DFT results

[r²SCAN+rVV10] In4Sb3P [Cm]: cell volume per atom = 32.2 Å3/atom